Simulation summary

PbSnZnSe3 (space group I4mm), at 4 GPa / DFT (r2SCAN) / a-axis lattice constant 4.134 angstrom / c lattice constant 17.01 angstrom / mass density 7.180 g cm⁻³ / mean distance to the closest neighbouring atom 2.594 angstrom / minimum first-shell distance around Zn 2.437 angstrom / longest center-to-vertex distance in the Zn coordination polyhedron 2.480 angstrom
zinc aluminum telluride (space group P4̄2m, #111) / DFT (LDA) / elastic stiffness coefficient c33 62.20 GPa / elastic stiffness coefficient c44 30.70 GPa / ν_VRH 0.264 / polycrystalline longitudinal sound velocity 3.755 km s⁻¹ / polycrystalline transverse sound velocity 2.127 km s⁻¹ / Debye temperature from elastic constants 229.6 K
3R delafossite YCuO₂ / QSGW / calculated bandgap 5.32 eV; vs lab value: YCuO2 (phase not stated): optical gap = 3.5 eV
Ca₂FeTaO₆ (space group P4/mmm, #123) / mBEEF (remark: doubtful: the k-mesh, or the interpolation on it, may be too coarse) / maximum site-projected spin moment 4.016 μ_B